crystal & symmetry & system & method & remark & result \\
\hline
Sn4Ge4SeSTe6 & Cm & - & rev-vdW-DF2 & - & ΔE$_{mix}$ vs. Pm Sn$_2$Ge$_2$STe$_3$ and Pm Sn$_2$Ge$_2$SeTe$_3$ 0.052 meV atom⁻¹ \\
Cs$_2$RbMnO$_4$ & Imm2 & (100) surface plane, 9.4 Å thick film & DFT-PBEsol & - & net magnetization 0.25 μB/atom \\
Pt2Ni2Cu5Al & C2 & Mn substituting for Cu (next to 2 Al, 6 Cu, 2 Ni and 2 Pt), 1 in 15 & PET-OMat-S (machine-learned potential) & - & substitutional energy 0.00 eV \\
La$_5$In$_3$ & C2/c & - & DFT-r2SCAN & - & density of electronic states g(E) within roughly 0.4 eV on either side of the Fermi level 1.016 states/eV per atom \\
ordered In$_{0.5}$GaAl$_{0.5}$Se$_3$ & C2/c & (001) surface plane, 13.0 Å thick film & DFT (LDA) & doubtful: it includes the strain energy of another functional's geometry & γ$_{surf}$ 0.44 J m-2 \\
Pd$_3$PtCd$_2$ & P4/mmm & - & DFT-PBEsol & - & cell volume per atom 15.8 Å³/atom \\
Ba2Sc2O5 & Cm & N substituting for O (4-fold site), 1 in 20 & DFT-HSE06 & - & substitutional energy 5.52 eV \\
SrLaAg10 & Pmmm & neutral Ag vacancy (site 2 of 5), 24-atom cell & DFT-r2SCAN & - & mean radial shift ⟨Δr⟩ of the defect's first neighbours (negative if inward) -0.022 Å; maximum host-atom displacement Δr$_{max}$ 0.025 Å \\